Si₂N₂O (space group Cmc2₁, orthorhombic), B_Si, charge +1, C1 symmetry, local vibrational mode: the highest of 3, in a phonon gap by r2SCAN meta-GGA => share of the mode's kinetic energy (on an N 1.59 Å from the defect's B) 0.33, share of the mode's kinetic energy (on an N 1.64 Å from the defect's B) 0.20, share of the mode's kinetic energy (on the defect's B) 0.19, share of the mode's kinetic energy (on an N 1.58 Å from the defect's B) 0.06
4H-SiC (space group P6₃mc, hexagonal), P_Si-v_Si associate, 4H polytype, charge -3, Cs symmetry, local vibrational mode: the 2nd highest of 3 found about its light atoms, mostly of atoms other than the defect's P, in a phonon gap by r2SCAN meta-GGA (remark: the defect has a further local mode, which wasn't calculated) => share of the mode's kinetic energy (on a C 1.85 Å from the defect's P) 0.45, share of the mode's kinetic energy (on a nearby C) 0.15, share of the mode's kinetic energy (on a C 1.84 Å from the defect's P) 0.07, share of the mode's kinetic energy (on the defect's P) 0.06
anatase TiO₂, Al_Ti-N_O associate, charge +4, C1 symmetry, local vibrational mode: the 4th highest of 4, mostly of atoms other than the defect's N and Al by r2SCAN meta-GGA (remark: the structure may be metastable in r2SCAN; may lie within the host's longitudinal optical band) => share of the mode's kinetic energy (on an O 1.74 Å from the defect's Al) 0.45, share of the mode's kinetic energy (on the defect's Al) 0.08, share of the mode's kinetic energy (on a nearby O) 0.07, share of the mode's kinetic energy (on an O 1.82 Å from the defect's Al) 0.04
2H-MoS₂, Cl_S-N_S associate, 2H polytype, at the measured lattice, charge 0, C3v symmetry, local vibrational mode: the highest of 3, 2-fold degenerate by r2SCAN meta-GGA => share of the mode's kinetic energy (on the defect's N) 0.92, share of the mode's kinetic energy (on a Mo 1.99 Å from the defect's N, the highest in share of 3 such) 0.02, share of the mode's kinetic energy (on a Mo 1.99 Å from the defect's N, the 2nd highest in share of 3 such) 0.02, share of the mode's kinetic energy (on a Mo 1.99 Å from the defect's N, the 3rd highest in share of 3 such) 0.02
MgO, Al_Mg-Hᵢ associate, charge 0, Cs symmetry, local vibrational mode: the 4th highest of 4, mainly a stretch of O-Al by r2SCAN meta-GGA (remark: may lie within the host's longitudinal optical band) => share of the mode's kinetic energy (on an O 1.79 Å from the defect's Al) 0.29, share of the mode's kinetic energy (on the defect's Al) 0.25, share of the mode's kinetic energy (on an O 2.15 Å from the defect's H) 0.03, angle of the motion from a ⟨100⟩ direction (for the defect's Al) 4 degrees
GaP, Si_Ga-Si_Ga associate, charge +1, C2v symmetry, local vibrational mode: the 6th highest of 6, mostly of atoms other than the defect's Si and Si, in a phonon gap by r2SCAN meta-GGA => share of the mode's kinetic energy (on a P 2.32 Å from the defect's Si) 0.35, share of the mode's kinetic energy (on a P 2.29 Å from the defect's Si, the higher in share of 2 such) 0.10, share of the mode's kinetic energy (on a P 2.29 Å from the defect's Si, the lower in share of 2 such) 0.09, share of the mode's kinetic energy (on a P 2.28 Å from the defect's Si, the highest in share of 4 such) 0.06, share of the mode's kinetic energy (on a P 2.28 Å from the defect's Si, the 2nd highest in share of 4 such) 0.06, share of the mode's kinetic energy (on a P 2.28 Å from the defect's Si, the 3rd highest in share of 4 such) 0.05
α-Al₂O₃, C_O-Cuᵢ associate, charge 0, C1 symmetry, local vibrational mode: the highest of 2 by r2SCAN meta-GGA => share of the mode's kinetic energy (on the defect's C) 0.78, share of the mode's kinetic energy (on an Al 1.89 Å from the defect's C) 0.07, share of the mode's kinetic energy (on an Al 1.92 Å from the defect's C) 0.04, angle of the motion from the c axis (for the defect's C) 46 degrees
Ge, B_Ge-Liᵢ associate, at the measured lattice, charge 0, C3v symmetry, local vibrational mode: the 2nd highest of 4, 2-fold degenerate by r2SCAN meta-GGA (remark: may depend on the cell's size and k-points) => share of the mode's kinetic energy (on the defect's B) 0.93, share of the mode's kinetic energy (on a Ge 2.20 Å from the defect's B, the highest in share of 3 such) 0.02, share of the mode's kinetic energy (on a Ge 2.20 Å from the defect's B, the 2nd highest in share of 3 such) 0.02, share of the mode's kinetic energy (on a Ge 2.20 Å from the defect's B, the 3rd highest in share of 3 such) 0.02
β-Ga₂O₃ (space group C2/m, monoclinic), Si_Ga-Oᵢ associate, charge +1, at a 4-fold site of Ga and a 3-fold site of O, Cs symmetry, local vibrational mode: the highest of 5, mainly a stretch of O-O by r2SCAN meta-GGA => share of the mode's kinetic energy (on an O 1.43 Å from the defect's O) 0.50, share of the mode's kinetic energy (on the defect's O) 0.46, share of the mode's kinetic energy (on the defect's Si) 0.02
zinc-blende ZnS, Hᵢ-Hᵢ associate, charge 0, D2d symmetry, local vibrational mode: the 2nd highest of 4, mainly a rattling of the whole H2 molecule, 2-fold degenerate by r2SCAN meta-GGA => share of the mode's kinetic energy (on one of the defect's two H) 0.49, share of the mode's kinetic energy (on the other of the defect's two H) 0.48
monoclinic HfO₂ (space group P2₁/c, monoclinic), La_Hf-Hᵢ associate, charge -2, C1 symmetry, local vibrational mode: the 2nd highest of 3 by r2SCAN meta-GGA => share of the mode's kinetic energy (on the defect's H) 0.96
CuAu-type InGaAs₂, v_As-Hᵢ associate, In and Ga in alternate (001) planes (the real alloy is mostly random), charge +2, C2v symmetry, local vibrational mode: the 3rd highest of 3, a bend or wag of H across its bonds to In and In by r2SCAN meta-GGA (remark: the structure may be metastable in r2SCAN) => share of the mode's kinetic energy (on the defect's H) 0.99, angle of the motion from the c axis (for the defect's H) 90 degrees
α-quartz GeO₂ (space group P3₁21, trigonal), Si_Ge, charge 0, C2 symmetry, local vibrational mode: the 5th highest of 10, in a phonon gap by r2SCAN meta-GGA => share of the mode's kinetic energy (on a nearby Ge, the 2nd highest in share of 4 such) 0.04, share of the mode's kinetic energy (on a nearby Ge, the 3rd highest in share of 4 such) 0.04, share of the mode's kinetic energy (on a nearby Ge, the 4th highest in share of 4 such) 0.02, angle of the motion from the c axis (for the defect's Si) 87 degrees
cubic BAs (space group F-43m), C on As's site next to Si on B's site, charge 0, C3v symmetry, local vibrational mode: the 7th highest of 9, 2-fold degenerate, in a phonon gap by r2SCAN meta-GGA => share of the mode's kinetic energy (on an As 2.33 Å from the defect's Si, the 2nd highest in share of 3 such) 0.04, share of the mode's kinetic energy (on an As 2.33 Å from the defect's Si, the 3rd highest in share of 3 such) 0.04
wurtzite ZnO (space group P63mc), Li on Zn's site next to Si on Zn's site, charge +1, Cs symmetry, local vibrational mode: the 3rd highest of 8 found about its light atoms by r2SCAN meta-GGA (remark: further local modes may be missing) => share of the mode's kinetic energy (on the defect's Si) 0.45, share of the mode's kinetic energy (on an O 1.67 Å from the defect's Si, the higher in share of 2 such) 0.29, share of the mode's kinetic energy (on an O 1.67 Å from the defect's Si, the lower in share of 2 such) 0.23, angle of the motion from the c axis (for the defect's Si) 89 degrees
zinc-blende GaAs (space group F-43m), B on Ga's site next to interstitial H, charge +1, Cs symmetry, local vibrational mode: the 6th highest of 6, a bend or wag of H across its bonds to As and Ga by r2SCAN meta-GGA (remark: the structure may be metastable in r2SCAN) => share of the mode's kinetic energy (on the defect's H) 0.91, share of the mode's kinetic energy (on an As 1.54 Å from the defect's H) 0.03, angle of the motion from a ⟨110⟩ direction (for the defect's H) 0 degrees
GaN, B_Ga-O_N associate, charge +1, Cs symmetry, local vibrational mode: the 5th highest of 10, mostly of atoms other than the defect's B and O, in a phonon gap by r2SCAN meta-GGA => share of the mode's kinetic energy (on an N 1.54 Å from the defect's B) 0.47, share of the mode's kinetic energy (on an N 1.53 Å from the defect's B, the higher in share of 2 such) 0.25, share of the mode's kinetic energy (on an N 1.53 Å from the defect's B, the lower in share of 2 such) 0.09, share of the mode's kinetic energy (on the defect's O) 0.03
HfZrO4 (space group Pc), N on O's site next to Sc on Hf's site, polar orthorhombic phase, Hf and Zr in alternate (001) planes, charge +1, at a 3-fold site of O, C1 symmetry, local vibrational mode: the only one, mainly a stretch of O-N by r2SCAN meta-GGA => share of the mode's kinetic energy (on the defect's N) 0.53, share of the mode's kinetic energy (on an O 1.40 Å from the defect's N) 0.46